First-principles data

compound; space group; system; measured; method; result
C2CrN2V3; #187; -; -; HSE06 hybrid DFT; largest spin moment on one atom 1.215 μB
Bi2ClGdO4; #123; under biaxial strain of -3% in the (001) plane; -; HSE06 hybrid DFT; "largest spin moment on one atom 6.890 μB; energy relative to the unstrained cell 24.84 meV/atom; mean in-plane stress, positive in tension -8.053 GPa"
tetragonal bismuth ferrite; -; +1.2% axial strain in the [110] direction; unstrained BiFeO3 (perovskite, R3c): ordered moment = 3.7 μB (for Fe, neutron diffraction); rev-vdW-DF2; "largest spin moment on one atom 3.663 μB; energy relative to the unstrained cell 0.975 meV/atom; uniaxial stress, positive in tension 2.109 GPa"
BaFeO6Se; #5; parallel (FM) spin order; -; r2SCAN meta-GGA; largest spin moment on one atom 1.779 μB
intermetallic DyAgCu4; #216; under biaxial strain of -2% in the (111) plane; -; PBEsol+SOC; "largest spin moment on one atom 4.610 μB; largest orbital moment on one atom, in size 2.970 μB"
CrGaInO6Sc; #146; -; -; PBE0; largest spin moment on one atom 2.610 μB
Ge2MnSe4; #12; up-up-down spin configuration; -; HSE06 hybrid DFT; largest spin moment on one atom 3.957 μB
Na2IrF6; P-31m; -; -; PBEsol+SOC; "largest spin moment on one atom 0.199 μB; largest orbital moment on one atom, in size 0.422 μB"
RbNaIrF6; P312; -; -; WC; largest spin moment on one atom 0.700 μB
bismuth ruthenium manganese oxide (Bi3RuMn2O9); #12; -; -; HSE06 hybrid DFT; largest spin moment on one atom 3.976 μB
S2Se6VZr3; #156; -; -; HSE06 hybrid DFT; largest spin moment on one atom 1.382 μB
CuZn5O6; P3m1; -; -; HSE06 hybrid DFT; largest spin moment on one atom 0.640 μB
B2NiO6Si; #148; -; -; TPSS; largest spin moment on one atom 1.668 μB
zirconium vanadium nickel silicide (Zr2VNi4Si4); #44; -; -; HSE06 hybrid DFT; largest spin moment on one atom 1.791 μB
O7Si2VZr; #5; collinear AFM, moments changing sign from one (001) plane to the next; -; mBEEF; largest spin moment on one atom 2.669 μB
MnSe; P-3m1; -; -; DFT-LDA; largest spin moment on one atom 4.215 μB